Simulation summary

Task: estimate the r2SCAN-L result for NaAgCdS2 (space group P3m1).
Answer: volume 21.8 Å³ per atom